DFT results

monoclinic Ni2Te (space group #12)
functional: r2SCAN
density ρ: 7.67 g/cm^3
E_coh: 3.96 eV/atom
DOS at EF: 0.741 per eV per atom